We ran r2SCAN on orthorhombic Cd1 K2 Sn1 [Cmcm] (temperature: 300, doping: 20) and found that its complexity factor with 10²⁰ holes per cm³ at 300 K is 1.0, its peak power factor with holes at 300 K for 10 fs is 4.1 μW/(cm K²), its peak power factor with holes at 300 K for 10 fs along the best axis is 6.2 μW/(cm K²), its ratio of the best axis's peak power factor with holes at 300 K to the worst axis's at that doping is 3.5 and its two-signed Seebeck coefficient at 300 K is 62 μV/K. We ran HSE06 on orthorhombic Br2 F2 Pt1 [Cmmm] and found that its calculated band gap is 1.46 eV.